DFT results

| Crystal | System | Functional | Remark | Result |
|---|---|---|---|---|
| substrate-free ZrO<sub>2</sub> film with a thickness of 6 cation layers, cut parallel to the (011) plane of the polar Pca21 crystal | polar axis c, with 1 × (OH⁻ added on the positive face and H⁺ added on the negative face) per 38 Å² cell | r2SCAN+rVV10 | not checked against measurements; rough, as the bare film leaves this phase | energy of reaction of the pristine film with H<sub>2</sub>O, per charge pair formed on its faces (negative if exothermic) -0.774 eV |
| a free-standing (100) film of 2 cation layers cut from polar orthorhombic (Pca21) Hf0.5Zr0.5O2 | polar axis c, Hf and Zr in alternate planes, with 2 × (O replaced by 2 F) on each face per 26 Å² cell | LDA on r2SCAN+rVV10 geometries | not checked against measurements; rough, as the bare film leaves this phase | oxygen-to-fluorine substitution energy of the bare film per O replaced by 2 F (reactant HF, byproduct H<sub>2</sub>O, negative if favorable) -2.205 eV |